First-principles data

At the ωB97M-V//r²SCAN+rVV10 level, the reaction O-HfBr3* + H2O → O-HfBr2(OH)* + HBr (co-reactant's ligand exchange; following O-H* + HfBr4 → O-HfBr3* + HBr; the grafted Hf is bonded to two O and one OH of the surface) on hydroxylated monoclinic HfO2(-111), with 2.3 terminal OH and 2.3 bridging OH per nm² (1.31 nm² cell) (remark: not checked against measurements; other bonds change too) shows an energy of the separated products relative to the separated reactants of 0.16 eV, an energy of the adsorbed products relative to the separated reactants, before desorption of -0.44 eV and a ΔE_des of the gaseous product of 0.59 eV. At the r²SCAN+rVV10//rev-vdW-DF2 level, W(110) with adsorbed SiHCl2 (remark: the same calculation in rev-vdW-DF2 missed its lab check; some starts fell apart, so it may be short-lived) shows a formation energy relative to HCl(g), SiH4(g) and H2(g) of -4.16 eV. According to ωB97M-V//ωB97X-D3(BJ), the gas-phase dissociative ionization e⁻ + GaMe2(NiPr2) → GaMe(NiPr2) + CH3⁺ + 2 e⁻ (remark: not checked against measurements) has a minimum energy thermochemically required for the reaction at 0 K of 13.04 eV. At the rev-vdW-DF2//r²SCAN+rVV10 level, the reaction H2 → H* + H* (dissociative adsorption) on (2×1)-O/Mo(110) with 1/2 ML of O at 3-fold sites (lateral cell area of 1.12 nm²) (remark: not checked against measurements) shows an adsorption energy before reaction, E(adsorbed) − E(separated) of -0.03 eV and an E_rxn (product vs. separated reactants) of -0.77 eV. At the ωB97M-V/C-PCM//B3LYP-D4 with no outer waters level, the aqueous half-reaction [MoOF4(H2O)] + H⁺ + e⁻ ⇌ [MoOF3(HF)(H2O)] (remark: the same calculation in ωB97M-V/SMD missed its lab check) shows a standard reduction potential on the SHE scale of 0.39 V. At the harmonic transition-state theory on rev-vdW-DF2 level, SiCl* + H* → HCl* + Si* on Rh(211) (remark: this method missed its lab check on barriers; the path may rise further; only an estimate, as no saddle converged; a reactant or product has no intact minimum) shows a lg(kf/s⁻¹) at 200 °C, site-normalised, unit coverages of -17.1, a lg(kf/s⁻¹) at 300 °C, site-normalised, unit coverages of -11.6 and a lg(kf/s⁻¹) at 400 °C, site-normalised, unit coverages of -7.8. According to r²SCAN+rVV10, the reaction N-H* + HfCp(NMe2)3 → N-Hf(NMe2)3* + CpH (HfCp(NMe2)3 = (cyclopentadienyl)tris(dimethylamido)hafnium) on AlN(0001), with NH2 on three in four of the top Al atoms and NH3 on the rest (1.00 nm² cell) (remark: this method missed its lab check on barriers; a lower path may exist; the polar slab has an unscreened field) has a barrier height measured from the adsorbed state of 3.27 eV and a transition-state level, with the zero of energy at the separated reactants of 2.48 eV. According to DFT-PBEsol, the (31-41) TB in h.c.p. Re (remark: the same calculation in r2SCAN missed its lab check) has a grain-boundary energy, γGB of 1.784 J/m^2. According to LAK ΔSCF on r²SCAN geometries, a Zn atom (with a share of the trapped electrons; neighbours O at 1.85, 1.89 and 2.04 Å; nearest metal Zn at 2.61 Å; 1.92 Å from the defect) at an O vacancy (charge 0; the missing O was bonded to 1 In and 3 Zn; nearest metals Zn at 1.7 Å, In at 1.9 Å, Zn at 1.9 Å, Zn at 2.2 Å and Zn at 3.0 Å) in amorphous ternary oxide containing indium and zinc in a mole ratio of 1 to 3 (remark: not checked against measurements; a learned potential made the glass; it may ionize in a larger cell) has an EB(Zn 2p) − ⟨EB(Zn 2p, defect-free film)⟩ of -0.27 eV. At the PBE0-D3(BJ)//ωB97X-D3(BJ) level, the reaction ZrOBr(g) + e⁻ → ZrBr⁺(g) + O(g) + 2e⁻ (remark: not checked against measurements) shows a minimum energy thermochemically required for the reaction at 0 K of 14.21 eV. At the DFT-r2SCAN level, monoclinic (P21/c) Hf0.5Zr0.5O2 with La on 6.25% of the cation sites and Ta on 6.25% of the cation sites (clamped to the polar phase's (001) plane at -2% biaxial strain, in its own lowest orientation, one quasi-random Hf14Zr14La2Ta2O64 cell) (remark: not checked against measurements) shows a ⟨ε^S⟩, static relative permittivity of 20.1, a static permittivity normal to the film at fixed strain, with its long axis along the film's normal and its twofold axis in the film's plane of 16.6, a tr(ε∞)/3 of 4.75, a lowest eigenvalue of the clamped static dielectric tensor of 16.3, an intermediate principal static dielectric constant at constant strain of 21.0 and a largest principal static dielectric constant at fixed strain of 23.1. According to CCSD(T)//ωB97X-D3(BJ), the gas-phase ion-pair formation e⁻ + TeH(NMe2) → Te(NMe2)⁺ + H⁻ + e⁻ (remark: not checked against measurements) has a minimum energy thermochemically required for the reaction at 0 K of 9.17 eV. According to DFT-r2SCAN, 4H-SiC (P63mc) with Al on 0.781% of the Si sites (3.8×10²⁰ cm⁻³) (periodic array of neutral dopants, site beside 4 C (hexagonal), at the undoped r2SCAN lattice, site symmetry 3m) (remark: not checked against measurements; another form is close in energy, and other methods may prefer it) has a mean radius R1 of the first coordination shell of Al of 1.975 angstrom, a minimum nearest-neighbour distance of Al of 1.972 angstrom, a longest first-neighbour distance around the aluminum atom of 1.976 angstrom, a deviation of the aluminum position from the ideal site of 0.01 angstrom, an average first-nearest-neighbor (1NN) distance at the host site prior to substitution of 1.888 angstrom and a mean stress-free linear lattice strain of 0.044 %. According to DFT-PBEsol, a cluster of 2 Pt atoms on adsorbate-free Si(100) in the p(2×2) buckled-dimer reconstruction (lowest-energy isomer located, incl. any surface reaction) (remark: the same calculation in r2SCAN+rVV10 missed its lab check; it reacts with the surface, and a lower structure may well be missing) has an E_form per atom (vs. bulk metal) of 0.25 eV. According to DFT-r2SCAN, germanium (space group Fd-3m) substitutionally doped with thallium to 6.8×10²⁰ atoms/cm³ (1.56 atomic percent) (periodic charge-neutral doping, pristine r2SCAN lattice constants, SOC not included, using the L-valley conduction band edge) (remark: not checked against measurements) has a valence band edge shift due to doping (lowest split component) of -0.867 eV, a spectral weight carried by the lowest component of the split valence band maximum of 8 %, a doping-induced shift of the second-lowest sublevel of the split valence band edge of 0.159 eV and a spectral weight carried by the second-lowest component of the split valence band maximum of 91 %. At the DFT-r2SCAN level, nickel impurity atoms dissolved in TiSi2 in No. 70 (element-rich limits at μi = μi(pure element) or where a vacancy formation energy reaches zero, other compounds neglected) (remark: this method missed its lab check; this route is in doubt) shows a Q (V_Ti mechanism, equilibrium, Ti-rich, from the most stable site) of 9.70 eV and a Si-rich equilibrium activation enthalpy of diffusion via V_Ti, with its most stable site as the zero of energy of 6.48 eV.